At the PBEsol level, tetragonal gallium nitride (GaN) (P42/mnm) (under an applied pressure of 4 GPa) shows a calculated minimum direct band gap of 2.029 eV. When GaN (hexagonal, P63mc) at ambient pressure is measured, the band gap is 3.4 eV.

At the LDA level, monoclinic AlAsO4 (P2/c) shows a calculated minimum direct band gap of 2.451 eV.

At the r2SCAN+SOC level, M'-LuTaO4 (P2/c) (+2.4% biaxial strain in the (100) plane, other dimensions held) shows a calculated minimum direct band gap of 4.798 eV.

According to HSE03, rhombohedral Sc6TeS12 (R-3) has a calculated minimum direct band gap of 0.413 eV.